β-Si3N4 [P63/m], C on Si's site next to C on Si's site, net spin 0 μB at charge 0 and 1 μB at charge -1, in a metastable form at charge 0 by DD-r2SCAN (remark: one charge is never the lowest (negative U); the pair isn't bound at some charges; such values missed their lab check) => vertical emission energy for radiative capture of an electron by the defect in charge state 0 2.66 eV, Franck-Condon photoionization energy for electron release from charge -1 4.62 eV, vertical transition energy for radiative hole capture, initial charge state -1 2.33 eV, vertical photoionization energy for hole emission from charge state 0 4.29 eV